Computed values

[RPBE//rev-vdW-DF2] reaction Ru(CH3)Cp(CO)2* → Ru(CH3)(CO)2* + (Cp)* on Ru(0001) precovered with 10.1 H per nm², slab area 1.59 × 10⁻¹⁴ cm² per cell (remark: the search may have missed a lower arrangement of the layer; DFT didn't follow the whole path): activation barrier relative to the adsorbed reactant = 1.02 eV, transition-state energy relative to the gas-phase reactant = 0.97 eV
[r²SCAN+rVV10//rev-vdW-DF2] the reaction cod* → cyclo[CCH2CH2CHCHCH2CH2CH]* + H* on Al/Cu-terminated θ-CuAl2(101), cod: 1,5-cyclooctadiene (remark: the same calculation in rev-vdW-DF2 missed its lab check): activation barrier relative to the adsorbed reactant = 0.90 eV, transition-state energy relative to the gas-phase reactant = 0.20 eV
[r²SCAN+rVV10//rev-vdW-DF2] dissociation of adsorbed BHOC(CF3)(CHC(CF3)(O)) into adsorbed BOC(CF3)(CHC(CF3)(O)) and an adsorbed H atom on the (100) surface of Rh (remark: the same calculation in rev-vdW-DF2 missed its lab check): activation barrier relative to the adsorbed reactant = 0.29 eV
[rev-vdW-DF2] splitting of surface-bound (CH3)3CNH2 into surface-bound CH3C(CH2)(CH3)NH2 and H on the iridium (111) surface already carrying 1.9 ethylcyclopentadienyl ligands per square nanometer, slab area 1.61 × 10⁻¹⁴ cm² per cell (remark: this method missed its lab check on clean surfaces' barriers): activation barrier relative to the adsorbed reactant = 0.92 eV
[optB88-vdW//rev-vdW-DF2] the reaction MoO2(acac)2* → MoO2(CH3C(O)CC(CH3)O)(acac)* + H* on Mo(110) precovered with 9.1 CO per nm², 1.75 nm² cell, acac: acetylacetonate (remark: the same calculation in rev-vdW-DF2 missed its lab check on clean surfaces' barriers): activation barrier relative to the adsorbed reactant = 1.03 eV, transition-state energy relative to the gas-phase reactant = -2.91 eV, E_TS(covered) − E_TS(clean), both relative to the gas phase = 2.36 eV
[rev-vdW-DF2] loss of one H atom from adsorbed C2H4 to the Al/Ru-terminated RuAl(110) surface, leaving CH2CH* and H* (remark: this method missed its lab check): activation barrier relative to the adsorbed reactant = 0.25 eV, transition-state energy relative to the gas-phase reactant = -1.12 eV
[optB88-vdW//rev-vdW-DF2] MoOCl(ads) → MoO(ads) + Cl(ads) on Mo3Si(110) (Si termination, O precoverage 11.8 nm⁻²), slab area 1.35 × 10⁻¹⁴ cm² per cell (remark: the same calculation in rev-vdW-DF2 missed its lab check on clean surfaces' barriers; the surface itself rearranges; the layer rearranges into a higher form than its reference, and a lower one may exist; the layer has a lower arrangement that the search missed; the barrier may be too high, as the path starts above the reactants' lowest state): activation barrier relative to the adsorbed reactant = 1.66 eV
[rev-vdW-DF2] reaction Co(EtCp)* → Co* + (EtCp)* on Co/Si-terminated CoSi2(110) (remark: this method missed its lab check): activation barrier relative to the adsorbed reactant = 0.36 eV